First-principles data

r2SCAN+rVV10//rev-vdW-DF2 run on cleavage of CH3NC(CH3)NCH2* into CH3NC(CH2)NCH2* and H* on Al/Cu-terminated η2-CuAl(001) (setting with b shortest and a longest) (remark: not checked against measurements) finished: reaction energy for separately adsorbed reactants and products = 0.81 eV